According to r2SCAN, Pt in contact with AlGaAs₂(001) has an interface energy of -1.31 J/m².
At the r2SCAN level, Nb₃Ga in contact with ZnO(101̄0) shows an interface energy of 0.24 J/m².
According to r2SCAN, ZrIr3 on Si(111) has an interface energy of -0.36 J/m².
At the r2SCAN level, ZrRu in contact with α-Ga₂O₃(0001) shows an interface energy of -1.18 J/m².
At the r2SCAN level, MgGa2 on AlGaAs2(001) shows an interface energy of 0.54 J/m².
At the r2SCAN level, TiC on ZnO(000-1) shows an interface energy of -3.31 J/m².
According to r2SCAN, ReB₂ in contact with AlN(101̄0) has an interface energy of 3.26 J/m².
According to r2SCAN, AuSn in contact with α-Ga₂O₃(0001) has an interface energy of 1.12 J/m².
According to r2SCAN, Sr₅Si₃ in contact with ZnSe(110) has an interface energy of -1.61 J/m².
According to r2SCAN, WGe2 on β-Ga2O3(100) has an interface energy of 1.91 J/m².
According to r2SCAN, α-FeSi₂ in contact with BeTe(110) has an interface energy of 2.00 J/m².
At the r2SCAN level, Sr₅Si₃ in contact with Si(001), with F segregated at the interface shows an interface energy of -1.17 J/m².